Calculated properties

## substitutional Ge on the S site in freestanding 1T-HfS2 monolayer
r2SCAN+rVV10 results
remark: depends on the cell's size; such values missed their lab check
(+1/0) thermodynamic transition level above the valence band edge: 1.18 eV
(+1/0) thermodynamic transition level below the conduction band edge: 0.44 eV
vacuum-referenced (+1/0) charge transition level: -5.53 eV

## the reaction SiF2I2* → SiF2I* + I* on Si-terminated C49-TiSi2(021) (axes a < c < b)
RPBE//rev-vdW-DF2 results
transition-state level on the energy profile, with the gas-phase reactant as zero: 0.63 eV

## a-InGaO (In:Ga = 3:1), O atom (neighbours Ga at 1.82 Å (which has 4 O), Ga at 1.91 Å (5 O), In at 2.15 Å (6 O)), pristine, quenched model 4, 1 eV broadening, energies calibrated against the measured ZnO peak
r2SCAN with a full core hole results
remark: not checked against measurements; a learned potential made the glass
absolute height of the 1st of 2 peaks in the oxygen K-edge absorption spectrum: 1.13 Mb
O K-edge XAS peak cross-section (peak 2 of 2): 0.92 Mb

## Ba (Cmcm, no. 63), r²SCAN geometry, a < c < b setting
r2SCAN + spin-orbit coupling results
remark: the structure isn't fully relaxed; the lattice has imaginary phonons at 295 K in one or more functionals
Sharvin conductance per unit area through the (111) plane: 0.229 ×10¹⁵ S/m²

## InGaZnO4 (amorphous, low density, 5.53 g/cm³), O atom (of a hydroxyl; neighbours Ga at 1.91 Å (which has 4 O), Zn at 2.01 Å (4 O), In at 2.41 Å (6 O); H at 0.996 Å; 1.0 Å from the defect) at interstitial H (charge +1; as a hydroxyl; nearest metals Zn at 2.4 Å, Ga at 2.5 Å, Ga at 2.5 Å, In at 2.6 Å and In at 3.0 Å), broadening width 1 eV, energies corrected to reproduce the experimental peak in ZnO
r2SCAN with half a core hole results
remark: such values missed their lab check; a learned potential made the glass
O K-edge onset energy (σ = 0.25 Mb): 534.03 eV
center of gravity of the O K-edge absorption from 528 to 548 eV: 540.53 eV
O K-edge XAS peak position (1st of 3 peaks): 535.3 eV
O K-edge absorption peak energy (2nd of 3 peaks): 538.7 eV
O K-edge XANES peak position (peak 3 of 3): 541.3 eV

## α-cristobalite SiO2(101) surface with 4.9 single silanol groups per nm², Ru atom (in H3N2Ru; bonded to 2 N, and to 2 O of the surface) of the adsorbed product of the step O-Ru(C5H5)* + N2H4 → O-Ru(NHNH2)* + CpH (earlier: RuCp2 binds at O-H and loses Cp as CpH), areal coverage of 0.61 per square nanometer
PBEsol ΔSCF on r2SCAN+rVV10 geometries results
remark: its lab check passed, but had no case like this; its calibration, in a metal, may not carry over; the product may have lower forms; about the mean of a spin-split line; less sure for a transition metal in a compound
Ru 3d5/2 core ionization energy (relative to the vacuum level of the surface with no adsorbate, calibrated using one experimental peak): 286.56 eV

## the Pt adatom on Si-terminated I4/mmm Pt2Si(110), ideal cut, lowest-energy termination
r2SCAN results
remark: not checked against measurements
effective energy of formation at 300 °C with respect to the bulk stoichiometric crystal: 0.73 eV

## a 4-layer stack of MoSe2 in AbA CaC AbA BaB stacking, sites lettered from the bottom, anions in capitals
optB86b-vdW results
remark: not checked against measurements
calculated band gap: 0.97 eV

## Ir (Fm-3m), B trapped at a vacancy, B next to 5 Ir
r2SCAN results
smallest ħω of the three localized B modes in a rigid host lattice: 37 meV
B vibrational energy ħω (middle of three modes, frozen host lattice): 82 meV
highest vibrational mode energy ħω of B (host atoms fixed): 82 meV

## wurtzite ZnO with Na on 25% of the cation sites and Ga on 25% of the cation sites, stress-free, one quasi-random Zn24Na12Ga12O48 cell
r2SCAN+rVV10 results
remark: the gap is narrow, which makes responses unsure
effective frequency of polar phonons polarized perpendicular to c: 353 cm⁻¹
effective polar phonon frequency along c: 354 cm⁻¹

## HfZrO4 (P-1), interstitial P, an ordered alloy
G0W0@r2SCAN + r2SCAN relaxation energies results
remark: a lower state may be missing; the host's gap may be too narrow; not converged with the cell's size; not checked against measurements
(−1/−3) thermodynamic transition level above the valence band edge: 4.62 eV

## Ir single atom + V_Se(top) in free-standing 1T-PtSe2 monolayer, as adsorbed, incident from above, supercell with 47 atoms in the sheet
HSE06+rVV10 on r2SCAN+rVV10 geometries results
energy of the highest occupied state referenced to the atom-side vacuum level: -6.06 eV
E_LUMO − E_vac (atom side): -4.22 eV